First-principles data

When Se$_{O}$ (site 4 of 4) in orthorhombic lanthanum orthotantalate (Cmc2$_{1}$) (doped with 6.25% selenium) is calculated with DSH, the calculated widest gap near the Fermi level is 4.368 eV and the calculated gap between filled and empty levels is 4.368 eV.

We ran HSE06 on P$_{Se}$ (next to 3 Mg and 3 Pb) in rhombohedral MgPb$_{3}$Se$_{2}$Te$_{2}$ (R3m) (substituted fraction x = 1/8) and found that its calculated widest gap near the Fermi level is 0.682 eV and its calculated gap between filled and empty levels is 0.000 eV.